DFT (r2SCAN) predicts that the lanthanum ruthenium phosphide LaRu₂P₂ (#69) has a DOS within ~0.4 eV of EF of 0.480 states/eV per atom and a maximum zone-centre phonon frequency ω_max of the modelled cell of 396.5 1/cm. AM05 gives the Nb-Mo-W compound Nb₈MoW (#2) a DOS within ~0.4 eV of EF of 1.126 states/eV per atom. SOGGA predicts that the calcium vanadium oxide Ca₂VO₄ (#227) has a DOS within ~0.4 eV of EF of 0.434 states/eV per atom, an electron spin polarization in an energy window around EF of 94.54 % and a largest atomic spin magnetic moment of 0.899 Bohr magnetons. hybrid DFT (HSE06) predicts that the strontium indium nitride SrInN (#129) has a DOS within ~0.4 eV of EF of 0.118 states/eV per atom. hybrid DFT (HSE06) gives the Ir-Co compound Ir₄Co (#87) a DOS within ~0.4 eV of EF of 0.537 states/eV per atom, an electron spin polarization in an energy window around EF of -0.78 % and a largest atomic spin magnetic moment of 2.353 Bohr magnetons. DFT (LDA) predicts that the La-Zn-Cd compound LaZnCd (#194) has a DOS within ~0.4 eV of EF of 0.755 states/eV per atom, a shear modulus (VRH average) of 26.50 GPa, an E_VRH of 69.20 GPa, a maximum zone-centre phonon frequency ω_max of the modelled cell of 160.9 1/cm, a VRH Poisson's ratio of 0.305 and a polycrystalline longitudinal sound velocity of 3.536 km/s. AM05 predicts that Ir8PdPt (P4/m) has a DOS within ~0.4 eV of EF of 1.058 states/eV per atom. rVV10 gives Mo3SnS7Se (P3m1) a DOS within ~0.4 eV of EF of 0.092 states/eV per atom, a stiffness matrix element C11 of 176.3 GPa, a stiffness matrix element C12 of 54.74 GPa, a stiffness matrix element C13 of 13.16 GPa, a stiffness matrix element C33 of 54.65 GPa and a stiffness matrix element C44 of -0.43 GPa. TM gives CoIn4 (Ccce) (on the lattice of CoSn4) a DOS within ~0.4 eV of EF of 0.775 states/eV per atom. WC gives Pd₆InCd₂MgSi₂ (#160) a DOS within ~0.4 eV of EF of 0.370 states/eV per atom. BLYP gives the Nb-Mn-Ag-Pd compound Nb₆Mn₄AgPd (#139) a DOS within ~0.4 eV of EF of 0.751 states/eV per atom. hybrid DFT (HSE06) predicts that the scandium zirconium nitride ScZrN₂ (#12) has a DOS within ~0.4 eV of EF of 0.183 states/eV per atom. r²SCAN+rVV10 predicts that the Sc-Co compound Sc₄Co (#2) has a DOS within ~0.4 eV of EF of 1.082 states/eV per atom. rVV10 gives the nickel cobalt sulfide NiCoS₂ (#115) (uniaxial strain ∥ [100]: +1.5%, transverse dimensions constant) a DOS within ~0.4 eV of EF of 1.013 states/eV per atom, a maximum zone-centre phonon frequency ω_max of the modelled cell of 316.7 1/cm, a largest atomic spin magnetic moment of 1.308 Bohr magnetons, an E(ε) − E(0) of 1.557 meV atom⁻¹ and a σ_uniaxial (tensile > 0) of 1.707 GPa. LAK predicts that the ruthenium silicide Ru₅Si (#10) has a DOS within ~0.4 eV of EF of 0.988 states/eV per atom. N12 predicts that the Ta-Ni-Ir compound Ta₁₀NiIr (#2) has a DOS within ~0.4 eV of EF of 0.770 states/eV per atom. rVV10 predicts that SiSe (#2) has a DOS within ~0.4 eV of EF of 0.079 states/eV per atom. hybrid DFT (HSE06) gives the Sr-Cu-Al compound SrCu₂Al₉ (#191) a DOS within ~0.4 eV of EF of 0.346 states/eV per atom. hybrid DFT (HSE06) predicts that Re₉C₂N (#189) has a DOS within ~0.4 eV of EF of 0.331 states/eV per atom, a maximum zone-centre phonon frequency ω_max of the modelled cell of 697.1 1/cm and a ΔH_mix relative to Re₃N (P6̄m2) and Re₃C (P6̄m2) of -7.803 meV atom⁻¹. hybrid DFT (HSE06) predicts that delta′-NbN (P63/mmc) has a DOS within ~0.4 eV of EF of 0.150 states/eV per atom. DFT (r2SCAN) predicts that SrMgAuSi2 (F222) has a DOS within ~0.4 eV of EF of 0.223 states/eV per atom. DFT (r2SCAN) gives Li₂NaSe₂S₇ (#44) a DOS within ~0.4 eV of EF of 0.177 states/eV per atom and a maximum zone-centre phonon frequency ω_max of the modelled cell of 545.5 1/cm. GAM gives In₂NSb (#156) (remark: doubtful) a DOS within ~0.4 eV of EF of 0.395 states/eV per atom. DFT (r2SCAN) gives the Co-Rh-Pt-Al compound CoRhPt₄Al₆ (#139) a DOS within ~0.4 eV of EF of 0.351 states/eV per atom.